Calculated properties

LAK ΔSCF on r2SCAN geometries run on amorphous ternary oxide containing indium and zinc in a mole ratio of 1 to 1, O atom (of those within 4 Å) whose 1s level changes most at an O vacancy holding one H (charge -1; with two electrons trapped on metals) (remark: not checked against measurements; a learned potential made the glass; without the cell's charged background, about 0.2 eV higher per unit of positive charge; most sites may ionize in a larger cell; some sites aren't minima in HSE06; most sites are probably less stable than at charge +1) finished: mean O 1s core-level binding-energy shift over 18 sites (relative to the O mean in the defect-free film) = -0.37 eV, O 1s core-level binding energy shift relative to the O average in the defect-free film (minimum over 18 sites) = -1.50 eV, O 1s binding energy minus its mean over O atoms in the defect-free film, highest of 18 sites = 0.27 eV, chemical shift of the O 1s binding energy with respect to its average in the defect-free film, averaged over the 8 O atoms bound to 2 In and 2 Zn = -0.35 eV, chemical shift of the O 1s binding energy with respect to its average in the defect-free film, averaged over the 3 O atoms bound to 3 In and 1 Zn = -0.10 eV, chemical shift of the O 1s binding energy with respect to its average in the defect-free film, averaged over the 4 O atoms bound to 1 In and 3 Zn = -0.55 eV
r2SCAN+rVV10 run on bare Ge(111), with adatoms and rest atoms (2×2), etch step CF3I(g) → CF3 (on 1 Ge) + I (on 1 Ge) (CF3I breaking its C-I bond), A_cell = 1.66 nm² (remark: so low a frequency is only rough) finished: lower bound on the magnitude of the TS imaginary frequency = 153 cm^-1
ωB97M-V/SMD//B3LYP-D4 with no outer waters run on Pb(C₂H₅O₇P₂)(H₂O)₃⁻ (aq), roughly square pyramidal, singlet, ligand bound by 2 phosphoryl O, protonated at alcohol O and phosphoryl O; ligand, in any protonation state: 1-hydroxyethane-1,1-diphosphonate finished: E(HOMO) = -9.496 eV, LUMO energy (may be a diffuse state) = 0.738 eV, continuum solvation energy = -432.7 kJ mol⁻¹, electric dipole moment with respect to the center of mass = 25.99 D
HSE06 on r2SCAN geometries run on amorphous mixed oxide of indium, gallium and zinc in the atomic proportions 1:3:2, O atom (bonded to 2 Ga and 2 Zn; 3.08 Å from the defect) at interstitial H (charge +1; as a hydroxyl; nearest metals Ga at 2.3 Å, Zn at 2.4 Å, Zn at 2.5 Å, Zn at 2.7 Å and Ga at 2.9 Å) (remark: such values missed their lab check; a learned potential made the glass; includes a lasting rearrangement of the glass) finished: ¹⁷O quadrupolar coupling constant C_Q = -3.12 MHz